{"compound": "amorphous InGaZnO4 (cooled at 270 K/ps)", "system": "O atom (bonded to 1 In, 1 Ga and 1 Zn at 1.80 to 2.06 Å), defect-free, quenched sample 1", "method": "HSE06 on r²SCAN geometries", "remark": "such values missed their lab check; a learned potential made the glass", "nuclear quadrupole coupling constant C_Q of ¹⁷O [MHz]": 5.31}